First-principles data

formula  space group  experimental value  functional  result
Pd$_{3}$AuSb$_{8}$  #148  -  r²SCAN  NN Pd–Sb separation 2.69 angstrom; NN Au–Sb separation 2.79 angstrom
IrPt$_{2}$Cu  #166  -  r²SCAN  ε″ (interband, 3 eV) 12; ε″ (interband, 5 eV) 5.0
LaY2Pt  Pnma  -  r²SCAN  on-site magnetic moment m_La 0.08 Bohr magnetons; on-site magnetic moment m_Y 0.08 Bohr magnetons
Mg3Ga2  Immm  -  r²SCAN  absorption cross section per unit volume of a small sphere in water from 400 to 700 nm 7.8 μm²/μm³; absorption cross section per unit volume of a small sphere in water from 700 to 1350 nm 3.8 μm²/μm³
La$_{3}$Ir$_{3}$Si$_{2}$  #62  -  r²SCAN  calculated bandgap energy 0.00 eV
SrIr$_{2}$O$_{6}$  #162  -  HSE06  average electron effective mass 5.40 m_e
Sr$_{2}$Pt$_{3}$Au$_{4}$  #69  -  r²SCAN  density of states at the Fermi level 0.28 per eV per atom
SrCrO$_{3}$ (strontium chromite)  #11  SrCrO3 (perovskite, Pm-3m): bulk modulus = 178 GPa (298 K, high-pressure x-ray diffraction)  r2SCAN+U  bulk modulus B 160 GPa
BaPtRuO$_{6}$  #149  -  r²SCAN  C11 191 GPa; C12 117 GPa; C13 59.4 GPa; C33 102 GPa; C44 30.2 GPa; C15 13.7 GPa
Rb4TlLa3S8  R-3m  -  r2SCAN+rVV10 shifted to the HSE06 gap  refractive index in the long-wavelength limit 2.32; electronic dielectric constant 5.37; 589 nm refractive index 2.44; birefringence in the long-wavelength limit 0.186; optical anisotropy Δn (589 nm) 0.166; direct absorption onset at α = 1 μm⁻¹ 1.34 eV
In(IO3)2(OH)·H2O  P-1  -  r2SCAN+rVV10 shifted to the HSE06 gap  refractive index in the long-wavelength limit 1.90; electronic dielectric constant 3.62; 589 nm refractive index 1.94; birefringence in the long-wavelength limit 0.179; optical anisotropy Δn (589 nm) 0.197; Abbe number V$_{d}$ 30
SrLa$_{4}$Al$_{4}$TiO$_{15}$  #51  -  r²SCAN  size of the Ti NMR quadrupolar coupling C$_{Q}$ 8.98 MHz; maximum titanium nuclear quadrupole resonance (NQR) frequency 1.82 MHz